When Ta in an interstitial position (Taᵢ) in β-silicon carbide (q = +3, defect density 1×10²⁰ cm⁻³, without phonon-carrier scattering) is calculated with PBEsol (partly with r2SCAN force constants) + T-matrix and Boltzmann transport (remark: the same calculation in r2SCAN missed its lab check on dopants that give free carriers; the defect's scattering is probably a little low; from a small supercell, whose images affect the defect strongly; rough, as a distortion around the defect is nearly unstable), the mean inverse phonon lifetime at 2 THz from defect-induced force-constant changes alone is 3.2 ns⁻¹, the mean inverse phonon lifetime at 3 THz from defect-induced force-constant changes alone is 160 ns⁻¹, the mean inverse phonon lifetime at 4 THz from defect-induced force-constant changes alone is 65 ns⁻¹, the mean inverse phonon lifetime at 6 THz from defect-induced force-constant changes alone is 67 ns⁻¹, the mean inverse phonon lifetime at 8 THz from defect-induced force-constant changes alone is 160 ns⁻¹ and the mean inverse phonon lifetime at 12 THz from defect-induced force-constant changes alone is 190 ns⁻¹.